DFT results

DFT-r2SCAN predicts that monoclinic Au4CdMg3Ba3 in Cm, No. 8 has a mean separation ⟨d⟩ between magnesium and its 10 closest neighbors of 3.213 Å and a mean separation ⟨d⟩ between cadmium and its 10 closest neighbors of 3.250 Å.